crystal, space group, system, theory, result
CuH6N2Br, C2/c, "Zn substituting for Cu, 1 in 4", rVV10, energy of substitution 1.1 eV
ordered Cd0.2Hg0.4Zn0.4Te, "P1, triclinic", "Sn substituting for Zn (Sn_Zn) (site 2 of 2), 1 in 6", DFT-HSE06, calculated maximum bandgap in the neighbourhood of the Fermi energy 0.481 eV; calculated electronic gap between occupied and empty levels 0.481 eV; M_tot per cell 0.000 μB; maximum local spin moment 0.000 μB
ZrCuGa, "F-43m, cubic", "(110) slab, 12.5 Å film", DFT-r2SCAN, average nearest-neighbor distance 2.529 Å; distance between the top and bottom atomic planes of the slab 10.52 Å; minimum distance between any two atoms 2.467 Å
Au2Cu3, -, "thin film exposing the (001) face, about 15 Å thick", DFT-HSE06, work function Φ 4.8 eV